Simulation summary

[HSE06] CdMg5S5Se (space group P3m1): calculated E_gap = 3.34 eV
[HSE06] tetragonal strontium hafnium oxide (space group I4/mcm): calculated E_gap = 5.65 eV [experimental value: SrHfO3 (cubic perovskite, Pm-3m): band gap = 6.1 eV]